Formula, Symmetry, Theory, Volume per atom [Å^3/atom]
IrZn3, "I4/mmm, tetragonal", PET-OMAD-S (machine-learned potential), 13.5
As2S2Te, "R3m, rhombohedral", r2SCAN+rVV10, 22.7